DFT results

gaseous SiF2BrI, name: bromodifluoroiodosilane by binary-encounter-Bethe (BEB) theory on Hartree-Fock orbitals with an ωB97M-V threshold (remark: not checked against measurements) => total cross section for ionization by electron impact at 100 eV 11.7 Å², total cross section for ionization by electron impact at 200 eV 9.24 Å², total cross section for ionization by electron impact at 500 eV 5.46 Å², total cross section for ionization by electron impact at 1000 eV 3.32 Å²
gaseous PH(CF3), name: hydrido(trifluoromethyl)phosphorus by binary-encounter-Bethe (BEB) theory on Hartree-Fock orbitals with an ωB97M-V threshold (remark: not checked against measurements) => total cross section for ionization by electron impact at 100 eV 7.44 Å², total cross section for ionization by electron impact at 200 eV 6.49 Å², total cross section for ionization by electron impact at 500 eV 4.14 Å², total cross section for ionization by electron impact at 1000 eV 2.60 Å²